Simulation summary

At the r2SCAN+rVV10 level, Co in an interstitial position (Coᵢ) in zincblende GaSb shows a Bader charge of the Co atom (defect charge +1) of 0.35 e and a Bader charge of the Co atom (defect charge 0) of 0.03 e. According to r2SCAN+rVV10, a top Co atom (originally bonded to 5 O) carrying 2 Cl and 2 PMe3 (the surface has 2 H on its O atoms) on bare CoO(100) (1.42 nm² cell) has a Bader charge of the Co atom of 0.91 e, a total Bader charge of the ligands of -1.08 e, an outward displacement of the Co atom of 2.17 Å, a length of the Co atom's shortest bond to the surface of 1.91 Å and a number of the Co atom's remaining bonds to the surface of 1.